Be$_{4}$Si$_{3}$CN$_{8}$ in C2
functional: DFT (PBEsol)
remark: doubtful: the cell and its end members may not have kept one structure
excess enthalpy over a mechanical mixture of I$\bar{4}$2d BeCN$_{2}$ and I$\bar{4}$2d BeSiN$_{2}$: 96.12 meV atom⁻¹